Simulation summary

triclinic C10H10Cl2N6O (space group #2) / r2SCAN+rVV10 shifted to the HSE06 gap / refractive index in the long-wavelength limit: 1.79 / clamped-ion dielectric permittivity ε(∞): 3.20 / refractive index n (λ = 589 nm): 1.83 / Δn(λ → ∞): 0.205 / birefringence at a wavelength of 589 nm: 0.231 / νd: 24